We ran r²SCAN on ScTiAg4Al2 in P4/mmm, no. 123 and found that its computed band gap is 0.0 eV.